When a Ge DB (Si3≡Ge•) near the relaxed-Si₀.₇₅Ge₀.₂₅(001)/SiO₂ interface (0.5 Å into the Si0.75Ge0.25 from interface 2, total charge 0, reaction: Ge• + HF → Ge-F + H) is calculated with HISS (remark: one path at one site in one model; not checked against measurements), the initial-state energy, EIS, with the lone neutral dangling bond and HF in the gas phase as the energy zero is -0.17 eV, the energy at the top of the minimum-energy path relative to the unreacted neutral dangling bond and isolated HF is 2.05 eV, the relative energy of the final state (zero: separated neutral dangling bond and HF gas molecule) is 1.40 eV and the reaction energy at infinite separation of reactants and products is 1.35 eV.
We ran LC-ωPBE on a Si dangling bond (backed by three Si) near the interface of HfSiO4 on Si(001) (0.5 Å into the Si from interface 2, the lower (001) face of Si against HfSiO4, total charge 0, reaction: Si• + HF → Si-F + H) (remark: one path at one site in one model; the released atom ends up bonded, not free; not checked against measurements) and found that its initial-state energy, EIS, with the lone neutral dangling bond and HF in the gas phase as the energy zero is -0.25 eV, its energy at the top of the minimum-energy path relative to the unreacted neutral dangling bond and isolated HF is 1.42 eV and its relative energy of the final state (zero: separated neutral dangling bond and HF gas molecule) is -0.45 eV.
When the Si DB (back-bond neighbors: 1 Ge, 1 O, 1 Si) near the SiO₂/strained Si₀.₅Ge₀.₅(001) interface (in-plane lattice constant of Si) (0.7 Å into the Si0.5Ge0.5 from interface 2, total charge 0, reaction: Si• + HF → Si-F + H) is calculated with HSE (remark: one path at one site in one model; the released atom ends up bonded, not free; an end point may not be fully relaxed; the path dips below its start; not checked against measurements), the initial-state energy, EIS, with the lone neutral dangling bond and HF in the gas phase as the energy zero is 0.46 eV.